Calculated properties

r2SCAN+rVV10 gives Co2SeTe in P4mm, #99 a ρ of 6.71 g/cm^3, a formation energy ΔEcp relative to the most competing phases of 126 meV per atom, a cohesive energy Ec of 3.89 eV per atom and a total density of states (TDOS) at EF of 0.69 per eV per atom. PBEsol predicts that Ba3Ho4O9 in R3, #146 (remark: 4f levels left out) has a theoretical energy band gap of 3.37 eV. r2SCAN+rVV10 gives AgSbSnTe3 in Imm2, #44 a modulus of rigidity (G) of 23 GPa and a modulus of elasticity in tension of 59 GPa. r2SCAN+rVV10 predicts that Cd13Sb10 in P-1, #2 has a volume of 28.0 Å3/atom. DD-r2SCANH with spin-orbit coupling gives CsCu3Se2 in P-3m1, #164 a theoretical energy band gap of 2.84 eV. LAK gives Ba2SiP4 in I-42d an E_form of -0.94 eV per atom. HSEsol gives dirubidium tungstate (Rb2WO4) in C2/m, #12 a net spin moment of 0.00 μ_B/atom. r2SCAN gives C6CuFeN6Rb2 in I4/mmm, #139 an E_form of -0.06 eV per atom. PBE predicts that Rh6Al7 in R-3m has a ρ of 7.20 g/cm^3, a formation energy ΔEcp relative to the most competing phases of 20 meV per atom, a cohesive energy Ec of 5.49 eV per atom and a total density of states (TDOS) at EF of 0.24 per eV per atom. r2SCAN predicts that ILa2Ni2 in P2/m, #10 has a net spin moment of 0.00 μ_B/atom. HSE06 gives lutetium hafnate (Lu2Hf2O7) in P1, #1 a theoretical minimum direct band gap of 5.54 eV, a bandgap calculated with spin–orbit coupling (SOC) of 5.53 eV, a ρ of 9.92 g/cm^3 and a formation energy ΔEcp relative to the most competing phases of 34 meV per atom. In the lab, Lu2Hf2O7 (defect-fluorite, Fm-3m) shows a density of 9.95 g/cm³. r2SCAN predicts that Co3Fe2 in R-3m, #166 has a ρ of 8.47 g/cm^3, a formation energy ΔEcp relative to the most competing phases of 28 meV per atom, a cohesive energy Ec of 4.85 eV per atom and a total density of states (TDOS) at EF of 0.50 per eV per atom. r2SCAN predicts that Mo5Ge3C in P63/mcm has a volume of 14.0 Å3/atom. r2SCAN predicts that Al6Fe6Gd in Immm, #71 has a volume of 14.3 Å3/atom. DD-RSH-CAM with spin-orbit coupling predicts that B1 caesium fluoride has a theoretical lowest direct band-to-band transition energy minus band gap in DD-RSH-CAM of 0.24 eV. r2SCAN+rVV10 predicts that CrMn4S5 in I-4, #82 has a volume of 20.7 Å3/atom. r2SCAN+rVV10 predicts that Be2Mn3Ni4Tl in I4/mmm, #139 has an E_form of -0.22 eV per atom. r2SCANh gives BeH7LaZn in Cm, #8 a theoretical minimum direct band gap of 3.27 eV and a ρ of 3.86 g/cm^3. r2SCAN+rVV10 gives Cl6K2Th in P-3, #147 a volume of 29.1 Å3/atom. PBE predicts that GaH5Na2 in C2/m, #12 has a theoretical minimum direct band gap of 2.51 eV. PBE gives AlCsGeO4 in I-4, #82 a theoretical energy band gap of 3.84 eV. r2SCAN gives CeFe8Si4 in I4/mmm, #139 a ρ of 6.89 g/cm^3, a cohesive energy Ec of 4.86 eV per atom and a total density of states (TDOS) at EF of 0.69 per eV per atom. r2SCAN+U gives CrCsF6 in R3m, #160 a theoretical minimum direct band gap of 1.01 eV. r2SCAN gives CsTl4 in I4/mmm, #139 a ρ of 8.59 g/cm^3, a cohesive energy Ec of 1.93 eV per atom and a total density of states (TDOS) at EF of 0.49 per eV per atom.